Calculated properties

## As2O3 (Fdd2), sheet, 1 layer
HSE06@PBE results
computed smallest direct gap: 5.591 eV
measured: bulk As2O3 (monoclinic, P21/c): band gap = 4.0 eV

## CuPt-ordered Ga2PAs (R3m), (11-20) surface, 5.8 Å film
DFT-LDA results
remark: doubtful: the gap is so narrow that the bands may be crossed or inverted
computed smallest direct gap: 0.432 eV
measured: GaP0.5As0.5 (alloy, F-43m): smallest direct gap = 2.04 eV (polycrystal, 1e+17 carriers per cm³, 300 K, electroreflectance)